Simulation summary

GeHf2C3 (space group P3m1, #156) by r²SCAN -> lowest zone-center optical phonon frequency (negative if imaginary) 37.84 cm⁻¹
CsCl2 (space group C2/m, #12) by r²SCAN -> calculated energy gap 2.72 eV